monoclinic SnSSe (Pm)
functional: HSE06+D3
energy relative to the Pmn21 order: 4.871 meV/atom

orthorhombic Pb₃SnS₄ (Pmma)
functional: MACE-MPA-0 (machine-learned potential)
remark: doubtful: the cells may differ in a second way, such as a distortion that only some of them made, so their differences needn't come from the stated change
energy relative to the Pmn21 order: 4.620 meV/atom

tetragonal MgHF (I4₁md)
functional: PET-MAD-S 1.6 (machine-learned potential)
energy relative to the Pmn21 order: -7.311 meV/atom